DFT results

crystal & space group & case & functional & result \\
\hline
K2NaGaP2 & Ibam & +3% uniaxial strain along [010] & PBE & longest distance from P to its first shell of neighbours 2.485 Å; mean transverse strain -0.785 % \\
monoclinic Hf$_2$P$_3$I$_3$ & Pm, monoclinic & under biaxial strain of -2% in the (001) plane & PBE+D3(BJ) & longest distance from P to its first shell of neighbours 2.208 Å; strain normal to the (001) plane 1.195 % \\
orthorhombic TiVP$_2$ & Imm2, orthorhombic & under biaxial strain of +2.4% in the (010) plane & PBE & longest distance from P to its first shell of neighbours 2.517 Å; strain normal to the (010) plane -2.181 % \\
β-Li$_3$PO$_4$ & - & under biaxial strain of +0.75% in the (100) plane & PBE & longest distance from P to its first shell of neighbours 1.563 Å; strain normal to the (100) plane -0.536 % \\